Simulation summary

When decohesion at a (111) layer of rhenium atoms substituting for cobalt in CoSi2 (space group Fm-3m) (fluorite-type structure, 2.05 Re per nm² or 1 per 4 primitive cells of the plane, neutral cell, cut between atomic planes 1.53 Å apart, with Si outermost on both sides) is calculated with r²SCAN (remark: not checked against measurements), the change in the relaxed work of separation per Re atom (its segregation energy from the crystal to the new surface, negative if it embrittles) is -0.69 eV, the relative change in the relaxed work of separation (from the pure crystal's) is -6.7 % and the relaxed work of separation (both faces together) is 3.13 J/m².